Simulation summary

crystal  system  theory  remark  transition level above valence band of amorphous Al2O3 (+2/+1) [eV]
V_O near the a-Al2O3/a-SiO2 interface  2.1 Å into the amorphous Al2O3 from interface 1, at a site bonded to 3 Al  TASK  one site in one model; a metastable level in HSE06; an unsure charge correction; a lower structure may be missing; the same calculation in HSE06 missed its lab check  3.66